Simulation summary

Q: What does DFT-PBEsol give for Si diffusion along the coincidence interface of Ru(0001) with N-terminated TiN(111) (matched at 16:13 surface cells, rotated by 13.9°, TiN strained by 0.3% and 0.3%) (remark: the same calculation in r2SCAN missed its lab check; an idealized interface)?
A: The Si_Ru–V_Ru pair migration barrier along [2-1-10] is 2.45 eV and the Si_Ru–V_Ru pair migration barrier along [01-10] is 2.45 eV.